Calculations on the reaction TiI4* → TiI3* + I* on Al-terminated Al3Ti(110) precovered with 17.1 H per nm² (1.4 nm² cell) with rev-vdW-DF2 (remark: the search may have missed a lower arrangement of the layer) yield a Ti-I distance in the transition state (breaking bond) of 3.42 Å, a magnitude of the transition state's imaginary frequency (rigid slab) of 39 cm-1, a net Bader charge on the adsorbate in the transition state of -0.50 e and a zero-point correction to the forward barrier of 0.00 eV.